Si3N4 (β phase) (10-10), bare prior to replacing 2 N with 3 O (3.0 per square nanometre), recoil ejection of SiO3 from the surface, outward-normal kick to the whole SiO3 group incl. shared ligands, 1 Si-N and 3 O-Si bonds to the surface, Si 1.04 Å below the highest atom, 1.32 nm² cell, 0 K / RPBE on r2SCAN geometries (remark: not checked against measurements) / unrelaxed removal energy of neutral SiO3 (all atoms fixed): 15.68 eV
amorphous InGaZnO4 bearing OH, reconstructed and then loaded with 0.9 HF per square nanometre, recoil ejection of GaF from the surface, recoil group: whole GaF, direction: outward normal, Ga-O bonds to surface: 4, depth of group's Ga below highest atom: 1.70 Å, cell: 1.16 nm², temperature: 0 K / r2SCAN+rVV10 on r2SCAN geometries (remark: not checked against measurements; a learned potential made the glass) / unrelaxed removal energy of neutral GaF (all atoms fixed): 8.90 eV